DFT results

Formula & Space group & System & Theory & Result \\
\hline
Cl & Cmce & - & PET-OMat-S+D3(BJ) (machine-learned potential) & lowest optical phonon at the zone centre (negative if imaginary) 33.53 cm⁻¹ \\
Zr$_2$CrAg & P4/mmm & - & N12 & lowest optical phonon at the zone centre (negative if imaginary) 70.26 cm⁻¹ \\
Ca$_2$Au$_4$AgSn$_3$ & P$\bar{4}$m2 & - & PET-OMat-S (machine-learned potential) & lowest optical phonon at the zone centre (negative if imaginary) -27.39 cm⁻¹ \\
MoCo$_5$Pt$_6$ & Immm & - & EAM (force field) & lowest optical phonon at the zone centre (negative if imaginary) 63.90 cm⁻¹ \\
Ti3AlN2 & P63/mmc & - & SevenNet-l3i5 (machine-learned potential) & lowest optical phonon at the zone centre (negative if imaginary) 61.45 cm⁻¹ \\
Cs$_3$LuF$_6$ & Fm$\bar{3}$m & - & GGA-PBEsol & lowest optical phonon at the zone centre (negative if imaginary) -85.27 cm⁻¹; mean electronic relative permittivity 2.259; long-wavelength refractive index (mean over directions) 1.503; birefringence (extraordinary less ordinary index) 0.000 \\
MnFe$_2$Pd$_2$Ni$_7$ & Pmm2 & - & MACE-MPA-0 (machine-learned potential) & lowest optical phonon at the zone centre (negative if imaginary) 95.06 cm⁻¹ \\
TaNb$_2$CN$_2$ & P3m1 & - & PET-OMat-S (machine-learned potential) & lowest optical phonon at the zone centre (negative if imaginary) 129.0 cm⁻¹ \\
TlNa$_2$AgO$_2$ & I4/mmm & - & MACE-MPA-0 (machine-learned potential) & lowest optical phonon at the zone centre (negative if imaginary) -53.16 cm⁻¹ \\
Mg$_3$Pt$_2$Sn$_2$ & R$\bar{3}$m & - & HSE & lowest optical phonon at the zone centre (negative if imaginary) 48.55 cm⁻¹ \\
WAlS$_4$ & C2/m & - & PET-MAD-S 1.6 (machine-learned potential) & lowest optical phonon at the zone centre (negative if imaginary) 88.27 cm⁻¹ \\
Nb$_4$Ru$_5$Ag & C2/m & - & PET-MAD-S 1.6 (machine-learned potential) & lowest optical phonon at the zone centre (negative if imaginary) 71.55 cm⁻¹ \\
Li$_2$Ba$_2$AsBi & P$\bar{6}$m2 & - & PET-OMat-S (machine-learned potential) & lowest optical phonon at the zone centre (negative if imaginary) 57.64 cm⁻¹ \\
CTe$_2$ & Cmce & at 3 GPa & HSE06+D3(BJ) & lowest optical phonon at the zone centre (negative if imaginary) 40.69 cm⁻¹ \\
Pb$_5$Se$_5$O & C2/m & - & GFN1-xTB (tight binding) & lowest optical phonon at the zone centre (negative if imaginary) -296.2 cm⁻¹ \\
CaHfPb$_2$O$_6$ & F$\bar{4}$3m & - & SevenNet-l3i5 (machine-learned potential) & lowest optical phonon at the zone centre (negative if imaginary) -209.1 cm⁻¹ \\